crystal  system  functional  remark  energy change on moving the solute from a substitutional site in bulk Cu to the most stable segregation site [eV]
In at the coincidence-site interface joining Cu(001) to TiN(001)  one solute per 0.83 nm² of interface, lattice-matched at 13:9 surface cells with a 33.7° twist, mismatch strain of 1.5% and 1.5% taken up by TiN  RPBE  not checked against measurements; an idealized interface, with no sites tried inside the TiN  -0.76